Computed values

According to r2SCAN+rVV10, TaTiCoRu5 in Pm has an average DOS within approximately ±0.4 eV of the Fermi level of 1.091 states/eV per atom. According to MS-PBEl, an isolated sheet of Ga5InTe3Se3 in No. 8 (1 layer thick) (remark: doubtful) has an EA of 3.41 eV. At the r2SCAN level, the (001) surface of Ti6CN2 in P42/mnm (13.7 Å film) shows a computed band-gap energy of 0.00 eV. At the r2SCAN level, PtCaSi (010) in No. 62 (slab thickness = 4.3 Å) shows a computed band-gap energy of 0.00 eV. According to HISS, GaIn4PAs4 (010) in No. 8 (slab thickness = 6.3 Å) has a computed Eg (direct) of 1.569 eV. According to optB86b-vdW, the (10-10) surface of VCu2 in P6/mmm (10.7 Å film) has an E_vac − EF of 5.24 eV. According to PBEsol, WTi6O12 (11-20) in No. 148 (slab thickness = 9.0 Å) has a computed band-gap energy of 0.00 eV. According to PET-OMat-S (machine-learned potential), Al2Ga2Co3 (0001) in No. 166 (slab thickness = 6.4 Å) has an E_surf of 1.24 J/m2.